Calculated properties

According to r²SCAN, Si: silicon with 1 F, 3 Si and 1 H added, in charge state +2, structure f9f4e7 has an energy relative to the initial configuration of 0.36 eV. At the r²SCAN level, GaN: GaN with 1 C, 1 Si and 2 H added, and 1 Ga removed, in charge state +2, structure edd58b shows an energy relative to the initial configuration of -4.18 eV. At the PBEsol level, HfO2: monoclinic HfO2 with 1 Al and 1 H added, and 1 Hf and 2 O removed, structure b11b57 shows an energy relative to the initial configuration of -0.26 eV. According to PBEsol, ZrO2: monoclinic ZrO2 with 1 C added and 3 O removed, in charge state −1, structure 0b9bea has an energy relative to the initial configuration of -0.77 eV.